Computed values

HSE06 on r2SCAN geometries gives β-Ga2O3 (C2/m) with Sb on 8.33% of the Ga sites (3.2×10²¹ cm⁻³) (periodic array of neutral dopants, site beside 6 O, at the undoped r2SCAN lattice, site symmetry m, no spin-orbit coupling) (remark: not checked against measurements) a mean energy of the Sb p level in the conduction band (above the valence band edge) of 7.41 eV, a bottom of the Sb p level in the conduction band (above the valence band edge) of 6.79 eV, a top of the Sb p level in the conduction band (above the valence band edge) of 8.11 eV, a filling of the Sb p level in the conduction band of 0.0 % and a share on Sb of the Sb p level in the conduction band of 35 %. HSE06 on r2SCAN geometries gives Sb-substituted InGaZnO₄ (R3m, 25% of the In sublattice, 3.1×10²¹ cm⁻³) (crystal with Ga and Zn in separate layers, periodic array of neutral dopants, at the undoped r2SCAN lattice, no spin-orbit coupling) (remark: not checked against measurements) a mean energy of the Sb p level in the conduction band (above the valence band edge) of 6.40 eV, a bottom of the Sb p level in the conduction band (above the valence band edge) of 6.11 eV, a top of the Sb p level in the conduction band (above the valence band edge) of 6.68 eV, a filling of the Sb p level in the conduction band of 0.0 % and a share on Sb of the Sb p level in the conduction band of 39 %. DFT-r2SCAN gives InGaZnO4 (R3m) with Sb on 25% of the Zn sites (3.1×10²¹ cm⁻³) (crystal with Ga and Zn in separate layers, periodic array of neutral dopants, at the undoped r2SCAN lattice, site symmetry m, no spin-orbit coupling) (remark: not checked against measurements; its carriers are neither clearly free nor bound; the valence band edge is ill-defined) a mean energy of the Sb p level in the conduction band (above the valence band edge) of 4.93 eV, a bottom of the Sb p level in the conduction band (above the valence band edge) of 4.33 eV, a top of the Sb p level in the conduction band (above the valence band edge) of 5.44 eV, a filling of the Sb p level in the conduction band of 0.0 % and a share on Sb of the Sb p level in the conduction band of 36 %.